Simulation summary

- 3C-CSi (F-43m, #216): rSCAN electron effective mass 0.29 m_e [measured: electron mass 0.32 m_e (3C, conductivity)]